First-principles data

1. CaSnTe2 [Pm]: r2SCAN+rVV10 mean atomic volume 32.1 Å^3/atom
2. ZnAl3GeN5 [C2221]: r2SCAN mean atomic volume 10.8 Å^3/atom
3. LiAlSi2C3 [Cmc21]: r2SCAN mean atomic volume 10.0 Å^3/atom
4. cubic Al4GeAs3 [P-43m]: r2SCAN mean atomic volume 23.2 Å^3/atom